crystal & symmetry & system & theory & remark & result \\
\hline
Zr3Pb2B4 & P-6m2 & - & r²SCAN & - & mean surface energy of the equilibrium shape 0.63 J/m²; share of the equilibrium shape on its main form of face 76 %; flatness of the equilibrium shape 5.56; elongation of the equilibrium shape 1; formation energy of a 5 nm particle -0.590 eV per atom \\
Li8Al8TiO18 & C2/m & - & HSE06 & - & calculated band gap 5.11 eV \\
magnesium mercury rhodium selenide Mg8Hg23RhSe32 & P-42m & - & r2SCAN+rVV10 & - & net moment 0.00 μB per atom \\
potassium nickel arsenide KNi4As2 & R-3m & (0001) surface plane, slab: large & learned potential, on a structure that it relaxed and DFT didn't & - & adsorption energy of H by a learned potential, on a structure that it relaxed and DFT didn't -0.08 eV; adsorption energy of CO by a learned potential, on a structure that it relaxed and DFT didn't -0.98 eV; adsorption energy of H less that of CO by a learned potential, on a structure that it relaxed and DFT didn't 0.90 eV \\
TlLu7Ge4O20 & Pc & (110) surface plane & r²SCAN & - & surface energy 1.10 J/m² \\
Mn35Sb2O40 & P-1 & (001) surface, on: cation & r2SCAN+U & - & adsorption energy of CO on a metal or metalloid ion -0.32 eV \\
Ba3SrSn2RuO10 & Cmmm & - & r²SCAN & the magnetic order is undecided & largest atomic moment 1.20 μB; magnetisation 0.10 T; size of the spin polarisation at Fermi level 88 %; lead of parallel spins over the best other order 0.0 meV per magnetic atom \\
cadmium thiogallate (CdGa2S4) & - & - & r2SCAN+rVV10 & - & energy of formation -0.84 eV per atom \\